First-principles data

* vacuum-separated HfO$_{2}$ (111) slab containing 3 cation planes and constructed from the non-centrosymmetric orthorhombic structure (space group Pca2_1), polar axis c, in-plane lattice relaxed, with areas as cut, bare: r2SCAN+rVV10 (remark: the same calculation in HSE06 missed its lab check; the k-mesh can miss a band edge) depth of the bulk valence band maximum below the vacuum level of the positive polar face 6.68 eV, ionization energy (IE) from the bulk VBM at the face with negative polarization charge 8.06 eV
* free-standing ZrO$_{2}$ slab (parent phase: non-polar orthorhombic Pbcn, orientation: (011), cation layers: 12), indexed on a 5.0 × 5.6 × 5.2 Å cell, bare: one-shot HSE06 on r2SCAN+rVV10 orbitals and geometries (remark: not checked against measurements; the Pbcn crystal isn't quite a minimum; the film left that phase as it relaxed, and what it became depends on the search; the k-mesh can miss a band edge) IP (average of both sides) 6.83 eV, electron affinity averaged over both surfaces 1.33 eV, calculated band gap (counting any surface states) 5.50 eV